GeSi4 in R-3m, +0.75% uniaxial strain along [1-100] / GGA-PBE / atomic volume 21.1 A^3/atom
In2Si2O7 in C2/m, +2% biaxial strain in the (001) plane / GGA-PBEsol / longest In bond length in the first coordination shell 2.284 Å / perpendicular strain ε⊥ along the (001) normal -2.205 %
Hf2CN in #166, biaxially strained by +1% in the (0001) plane / GGA-PBE / density of states N(E) averaged over approximately EF ± 0.2 eV 0.229 states/eV per atom
LaBiFe2O6 in #146 / revTPSS / magnetization M 0.00 μB/atom